Computed values

formula; space group; case; experiment; method; calculated energy gap [eV]
ordered Ba₀.₂₅Ca₀.₇₅O; Cmmm, no. 65; at 1.5 GPa; -; HSE12s; 4.6
YLu2Sc3Pd6; Immm; -1% uniaxial strain along [001]; -; BEEF-vdW; 0.0
Bi₆S₂Te₇; C2/m, no. 12; -4.5% isotropic strain within the (100) plane; -; GW (G0W0 from r2SCAN); 1.0
Zn2SiO4; I-42d; -2% uniaxial strain along [001]; unstrained Zn2SiO4 (willemite, R-3): band gap 5.4 eV; DFT (LDA); 2.9